Computed values

Formula & Symmetry & System & Method & Result \\
\hline
PrPtBi & F-43m & (100) surface & r2SCAN & electron work function 3.71 eV \\
Ga$_2$GeO$_5$ & #63 & - & r2SCAN & shear modulus G 81 GPa; modulus of elasticity 215 GPa \\
ScSbS4 & P-1 & - & r2SCAN+rVV10 & E$_f$ -0.89 eV atom⁻¹ \\
TiMnPt$_2$ & #123 & - & r2SCAN & shear modulus G 97 GPa; modulus of elasticity 248 GPa \\
Rb$_2$Na$_4$Ni$_2$O$_5$ & #58 & - & r2SCAN+rVV10 & maximum on-site magnetic moment 1.32 μB; saturation magnetisation μ_0M_s 0.00 T; magnetic energy difference ΔE = E$_{other}$ − E$_{FM}$ (lowest-energy other order) -220 meV per magnetic atom \\
MnNi$_3$Ga(010) surface & #15 & - & r2SCAN & surface energy 2.03 J m⁻² \\
Zr$_2$NbH$_6$ & #71 & - & r2SCAN & average volume per atom 8.7 Å3/atom \\
SrCl$_2$F$_8$ & #97 & - & diffusion Monte Carlo on cohesion (with LDA's fixed nodes) & atomisation energy per atom calculated with diffusion QMC 2.38 eV atom⁻¹ \\